First-principles data

Within GGA-PBEsol, Al4 Ge2 Ni1 Y2 (I4/mmm, No. 139) (-1.2% (110) biaxial strain) is found to have a ΔE vs. the undeformed cell of 3.886 meV atom⁻¹ and a half-trace of the in-plane stress tensor (compression negative) of -2.922 GPa.
Co2 Ru3 (I4/mmm, No. 139) (+2.4% [001] uniaxial strain) was studied in GGA-PBEsol, where its ΔE vs. the undeformed cell equals 5.879 meV atom⁻¹ and its uniaxial stress (tension positive) equals 6.792 GPa.
Within PET-OMat-S (machine-learned potential), Co3 Pd5 (P4/mmm, No. 123) (+3% (001) biaxial strain) is found to have a ΔE vs. the undeformed cell of 13.71 meV atom⁻¹ and a half-trace of the in-plane stress tensor (compression negative) of 4.926 GPa.
Within r2SCAN meta-GGA, ordered Hg0.4Zn0.6Te (I-4m2, No. 119) (-3% (001) biaxial strain) is found to have a ΔE vs. the undeformed cell of 10.52 meV atom⁻¹ and a half-trace of the in-plane stress tensor (compression negative) of -1.813 GPa.
Cd1 Pb2 S2 Se2 Sn1 (Pm, No. 6) (+0.8% (100) biaxial strain) was studied in GGA-PBEsol, where its ΔE vs. the undeformed cell equals 0.694 meV atom⁻¹ and its half-trace of the in-plane stress tensor (compression negative) equals 0.610 GPa.
Within MACE-MPA-0 (machine-learned potential), corundum-type V2O3 (R-3c, No. 167) (-1% (11-20) biaxial strain) is found to have a ΔE vs. the undeformed cell of 1.557 meV atom⁻¹ and a half-trace of the in-plane stress tensor (compression negative) of -2.349 GPa.
Within CHGNet 0.3.0 (machine-learned potential), D019 Fe3Ga (P63/mmc, No. 194) (+3% biaxial (0001) strain at constant perpendicular cell length) is found to have a ΔE vs. the undeformed cell of 15.25 meV atom⁻¹ and a half-trace of the in-plane stress tensor (compression negative) of 5.923 GPa.
Within SevenNet-l3i5 (machine-learned potential), Cd2 La1 Ni1 (Cmcm, No. 63) (-0.75% [010] uniaxial strain) is found to have a ΔE vs. the undeformed cell of 0.185 meV atom⁻¹ and a uniaxial stress (tension positive) of -0.356 GPa.
beta-MoSi2 (+1.5% [0001] uniaxial strain) was studied in r2SCAN meta-GGA, where its ΔE vs. the undeformed cell equals 3.343 meV atom⁻¹ and its uniaxial stress (tension positive) equals 5.392 GPa.
Within PET-OMat-S (machine-learned potential), LuVNO (P4/mmm) (+3% biaxial strain in the (001) plane) is found to have a ΔE vs. the undeformed cell of 25.06 meV atom⁻¹ and a half-trace of the in-plane stress tensor (compression negative) of 10.22 GPa.
Within r²SCAN+D3(BJ), As2 C1 V2 (R-3m, No. 166) (-0.75% (0001) biaxial strain) is found to have a ΔE vs. the undeformed cell of 1.583 meV atom⁻¹ and a half-trace of the in-plane stress tensor (compression negative) of -2.293 GPa.
Zr3PbC (Cmcm) (+0.8% biaxial strain in the (010) plane) was studied in PET-OMat-S (machine-learned potential), where its ΔE vs. the undeformed cell equals 1.205 meV atom⁻¹ and its half-trace of the in-plane stress tensor (compression negative) equals 1.281 GPa.
Hf4 S7 Se3 Sn1 (P3m1, No. 156) ([11-20] axis strained by +2.4%, remaining dimensions unchanged) was studied in rev-vdW-DF2, where its ΔE vs. the undeformed cell equals 5.025 meV atom⁻¹ and its uniaxial stress (tension positive) equals 2.960 GPa.
Within BEEF-vdW, tetragonal InTe (I4/mcm, No. 140) (-2.4% biaxial (100) strain at constant perpendicular cell length) is found to have a ΔE vs. the undeformed cell of 6.718 meV atom⁻¹ and a half-trace of the in-plane stress tensor (compression negative) of -1.344 GPa.
C3 Lu2 Mo2 (C2/m, No. 12) (+1.5% biaxial (001) strain at constant perpendicular cell length) was studied in PET-OMat-S (machine-learned potential), where its ΔE vs. the undeformed cell equals 7.959 meV atom⁻¹ and its half-trace of the in-plane stress tensor (compression negative) equals 5.782 GPa.
Within SevenNet-0 (machine-learned potential), D03 Fe3Si (-1.5% [111] uniaxial strain) is found to have a ΔE vs. the undeformed cell of 2.151 meV atom⁻¹ and a uniaxial stress (tension positive) of -4.278 GPa.